Calculated properties

| Compound | System | Functional | Remark | Lowest removal energy found among the sites, with any ligands supplied by the surface [eV] |
|---|---|---|---|---|
| Si(111) terminated with 1 ML Cl (one per top Si atom) and carrying an extra 10.4 Cl/nm² | removal of one surface atom as SiCl4(g), 1.15 nm² cell | r²SCAN+rVV10 | not checked against measurements; a rebuilt layer, which a real surface needn't reach; an upper bound | 3.83 |
| initially bare Si0.5Ge0.5(100), with buckled dimers (p(2×2)), after adsorbing 13.1 Br per nm² | removal of one surface atom as SiBr4(g), 1.23 nm² cell | RPBE//r²SCAN+rVV10 | not checked against measurements; a rebuilt layer, which a real surface needn't reach; an upper bound; one random arrangement of the alloy | -1.34 |